DFT results

Calculations on a surface Hf atom (bonded to 4 F and 4 O; 2.2 Å below the adsorbate-free surface's top heavy atom; one of 2 alike) beside reacted SF4 (split into F3S (with no bond to the surface) and F (on Hf)) on fluorinated m-HfO2(-111) slab with 18.3 F atoms per nm² of surface (coverage 0.76 per nm²) with PBEsol ΔSCF on r²SCAN+rVV10 geometries (remark: its lab check passed, but had no case like this; the surface is metastable, as it has a lower form; other products may be lower; less sure for a transition metal in a compound) yield a hafnium 4f7/2 core-electron binding energy shift (ΔCEBE) from the same level in the substrate of 0.92 eV.